Simulation summary

Calculations on W2GaCuO8 [#15] with PBEsol yield a directional harmonic mean hole mass ⟨1/m_h*⟩⁻¹ of 1.984 m_0.
Calculations on MoWN2 [#25] (-1% isotropic strain within the (010) plane) with SevenNet-0 (machine-learned potential) yield a strain energy per atom of 3.877 meV per atom and an average in-plane normal stress (+ tensile, − compressive) of -6.096 GPa.
With HSE06@PBE, we obtain for InBPSb [#160] a computed energy gap of 1.0 eV.
With PBEsol, we obtain for AlGa2Y2N5 [#166] a m_e* of 0.33 m_0.